Calculated properties

Task: estimate the r2SCAN result for Si-site Mg adjacent to Si-site Ga in 4H-carborundum (lowest-energy structure taken separately for each charge) (remark: not checked against measurements).
Answer: relaxation volume of the defect with charge 0 11.5 Å^3, biaxial strain coefficient of the formation energy, (001) plane, tensile strain positive, charge state q = 0 -334 meV/%, strain sensitivity of the defect formation energy under [100] uniaxial tensile stress, signed minimum over orientations (q = 0) -136 meV/% and maximum ∂E_form/∂ε over orientations, uniaxial tension along [100] with lateral relaxation, charge state 0 -130 meV/%

Q: What does PBEsol give for the vanadium interstitial in ZB gallium monoarsenide (in the lowest-energy configuration along its migration path) (remark: the same calculation in r2SCAN missed its lab check)?
A: The defect relaxation volume in charge state +2 at EF = E_VBM is 11.3 Å^3 and the charge-state +2 relaxation volume, Fermi level pinned to the conduction band edge is 45.5 Å^3.

Task: estimate the r2SCAN result for the F interstitial adjacent to a substitutional Se dopant in diamond cubic elemental silicon (lowest-energy structure taken separately for each charge).
Answer: relaxation volume of the defect with charge 0 15.0 Å^3, lower bound over defect orientations of the formation energy change per unit tensile biaxial strain in the (001) plane, defect charge 0 -121 meV/%, (dE_f/dε_∥)_max over orientations, (001) biaxial strain, tension positive, q = 0 -102 meV/%, strain sensitivity of the defect formation energy under [110] uniaxial tensile stress, signed minimum over orientations (q = 0) -117 meV/% and maximum ∂E_form/∂ε over orientations, uniaxial tension along [110] with lateral relaxation, charge state 0 4 meV/%

Q: What does r2SCAN give for F on O's site next to Zr on Hf's site in monoclinic HfO2 [P21/c] (in its lowest form at each charge) (remark: not checked against measurements)?
A: The defect relaxation volume in charge state +1 at EF = E_VBM is 0.5 Å^3, the charge-state +1 relaxation volume, Fermi level pinned to the conduction band edge is 1.4 Å^3, the formation energy shift per percent of tensile biaxial (001) strain, q = +1, at EF = EV is -3 meV/% and the slope of defect formation energy vs. tensile strain, uniaxial stress along [100], charge +1, Fermi level at the valence band edge is 26 meV/%.

Task: estimate the HSE06 result for Al-site Zr adjacent to O-site F in alpha-aluminum(III) oxide (lowest-energy structure taken separately for each charge) (remark: not checked against measurements).
Answer: defect relaxation volume in charge state -1 at EF = E_VBM 16.1 Å^3 and charge-state -1 relaxation volume, Fermi level pinned to the conduction band edge 7.9 Å^3

Q: What does r2SCAN give for interstitial O next to a vacancy of Al in Cu2Al3 [P-3m1] (vacancy on the 1a Al site) (remark: only metastable, as the same atoms are lower as a pair)?
A: The ΔV_rel, 180-site supercell is 2.8 Å^3, the nearest defect atom–Al distance is 1.81 Å, the O defect to vacant-site-center distance is 2.40 Å and the net atomic charge of the O defect atom from Bader analysis is -1.79 e.

Q: What does r2SCAN give for the I interstitial in nickel monosilicide (NiSi) [Pnma, #62] (other low-lying configuration, I substitutes for an Si that moves to an Ni site, 5 Ni and 4 Si neighbours, Ni atoms off ideal positions, 0.26 Å from the nearest ideal Si site) (remark: rough, from a coarse k-mesh)?
A: The relaxation volume is 33.2 Å^3.

Task: estimate the r2SCAN result for Si-site Mg adjacent to Si-site C in low quartz (silicon(IV) oxide) (lowest-energy structure taken separately for each charge) (remark: not checked against measurements).
Answer: defect relaxation volume in charge state -2 at EF = E_VBM -4.9 Å^3, charge-state -2 relaxation volume, Fermi level pinned to the conduction band edge -34.7 Å^3, formation energy shift per percent of tensile biaxial (001) strain, q = -2, at EF = EV 2 meV/%, strain sensitivity of the defect formation energy under [100] uniaxial tensile stress, signed minimum over orientations (q = -2, Fermi level at VBM) -36 meV/% and max. dE_f/dε over orientations (uniaxial stress ∥ [100], tensile ε > 0, q = -2, EF = E_VBM) 50 meV/%

Task: estimate the r2SCAN result for Na on Cd's site next to a vacancy of Cd in zinc-blende CdTe [F-43m] (in its lowest form at each charge) (remark: the pair may not be bound; not checked against measurements).
Answer: defect relaxation volume in charge state -3 at EF = E_VBM -21.0 Å^3, charge-state -3 relaxation volume, Fermi level pinned to the conduction band edge -59.3 Å^3, min. slope of formation energy vs. (001) biaxial tensile strain across orientational variants of the defect, q = -3, EF = VBM 33 meV/%, biaxial strain coefficient of the defect formation energy ((001) plane, tensile positive), highest value over all orientations, charge state -3, Fermi energy at the valence-band edge 39 meV/%, strain sensitivity of the defect formation energy under [110] uniaxial tensile stress, signed minimum over orientations (q = -3, Fermi level at VBM) 15 meV/% and max. dE_f/dε over orientations (uniaxial stress ∥ [110], tensile ε > 0, q = -3, EF = E_VBM) 20 meV/%

Q: What does DD-r2SCAN give for Sn-site Zn adjacent to O-site N in rutile tin(IV) oxide (lowest-energy structure taken separately for each charge) (remark: not checked against measurements)?
A: The defect relaxation volume in charge state +2 at EF = E_VBM is 5.5 Å^3 and the charge-state +2 relaxation volume, Fermi level pinned to the conduction band edge is 22.7 Å^3.

Q: What does HSE06 give for a vacancy adjacent to a substitutional S dopant in cubic diamond (carbon) (in the lowest-energy configuration along its migration path) (remark: the same calculation in r2SCAN missed its lab check)?
A: The relaxation volume of the defect with charge 0 is 1.0 Å^3.

Task: estimate the PBEsol result for the Be interstitial in sinoite (disilicon dinitride oxide) (in the lowest-energy configuration along its migration path) (remark: a rival form or path lies close; not checked against measurements).
Answer: defect relaxation volume in charge state +2 at EF = E_VBM -5.3 Å^3 and charge-state +2 relaxation volume, Fermi level pinned to the conduction band edge 15.5 Å^3